DFT results

Compound & System & Method & Remark & O 1s binding energy shift in the initial-state approximation, relative to the O mean in the pristine film [eV] & O 1s binding energy shift in the initial-state approximation, relative to the same atom without the defect [eV] \\
\hline
amorphous In-Zn mixed oxide with a molar In-to-Zn ratio of 1:2 & O atom (bonded to 3 In; to 3 In and 1 Zn without the defect; 3.93 Å from the defect) at an O vacancy holding one H (charge +1; as H on metal; the missing O was bonded to 4 In; nearest metals In at 1.9 Å, In at 2.2 Å, In at 2.5 Å, Zn at 2.9 Å and In at 2.9 Å) & DFT (r2SCAN) & not checked against measurements; a learned potential made the glass; without the cell's charged background, about 0.2 eV higher per unit of positive charge; with the core hole its sign may differ & -0.16 & -0.27 \\
amorphous InGaZnO_x (In/Ga/Zn molar ratio 4/2/3) & O atom (bonded to 1 In, 1 Ga and 1 Zn; 2.92 Å from the defect) at an O vacancy holding one H (charge -1; as H on metal; the missing O was bonded to 1 In, 1 Ga and 2 Zn; nearest metals Ga at 1.7 Å, Zn at 2.1 Å, In at 2.5 Å, Zn at 2.9 Å and Zn at 3.5 Å) & DFT (r2SCAN) & not checked against measurements; a learned potential made the glass; it may ionize in a larger cell; metals trap two of the electrons, and in HSE06 such forms are almost never as stable as charge +1; without the cell's charged background, about 0.2 eV higher per unit of positive charge; with the core hole its sign may differ & 0.05 & -0.22 \\
amorphous InGaZnO_x (In/Ga/Zn molar ratio 2/1/2) & O atom (bonded to 2 Ga and 2 Zn; to 2 Ga and 1 Zn without the defect; 3.73 Å from the defect) at interstitial H (charge -1; as H on metal; nearest metals Ga at 1.7 Å, Ga at 1.8 Å, In at 2.7 Å, Zn at 3.0 Å and Ga at 3.3 Å) & DFT (r2SCAN) & not checked against measurements; a learned potential made the glass; usually not the lowest form at this charge; without the cell's charged background, about 0.2 eV higher per unit of positive charge; with the core hole its sign may differ & -0.02 & -0.12 \\
a-InGaZnO$_4$ at a low density of 5.24 g/cm³ & O atom (bonded to 1 In, 1 Ga and 2 Zn; 2.58 Å from the defect) at interstitial H (charge +1; as a hydroxyl; nearest metals Ga at 2.4 Å, Zn at 2.5 Å, In at 2.9 Å, Zn at 2.9 Å and Zn at 3.0 Å) & DFT (r2SCAN) & not checked against measurements; a learned potential made the glass; includes a lasting rearrangement of the glass; without the cell's charged background, about 0.2 eV higher per unit of positive charge; with the core hole its sign may differ & 0.39 & 0.02 \\